DFT results

## rocksalt magnesium monoxide, point defect Hf(Mg), in its lowest form at each charge
DD-r²SCAN results
remark: not checked against measurements
trap level Et − Ev (2+/+): 6.64 eV
rate of change with pressure of ET − EV for the (+2/+1) level: -6 meV/GPa
rate of change with pressure of EC − ET for the (+2/+1) level: 71 meV/GPa

## Si(110) surface with each topmost Si atom capped by one hydrogen atom, reaction SiH3Me → SiH2Me* + H* (opening one of the surface's Si-Si bonds; SiH3Me = methylsilane), 1.25 nm² cell
HSE06-D3(BJ)//r²SCAN+rVV10 results
remark: not checked against measurements
ΔE_rxn (separated reactants → adsorbed products): 0.65 eV

## bare monoclinic HfO2(-111), ordered monolayer of the carboxylic acid C13H10O2 (R-COOH → RCOO* + H*, R = biphenyl-4-yl, H* on a surface anion)
optB88-vdW on rev-vdW-DF2 geometries results
remark: not checked against measurements; a small difference, which magnifies errors
grafting energy per additional molecule between grafting densities of 2.29 and 4.58 nm⁻² (negative = favourable): -2.8 eV

## oxygen at the (10-11)[1-210] symmetric tilt grain boundary in hcp titanium, one solute atom per 0.78 nm²
DFT-PBEsol results
remark: only its sign in r2SCAN was checked against measurements; the host has moments that may be an artifact
free-surface minus interface segregation energy per solute atom (Rice-Wang, negative = embrittling), with the solute at its as-cleaved surface site: -0.25 eV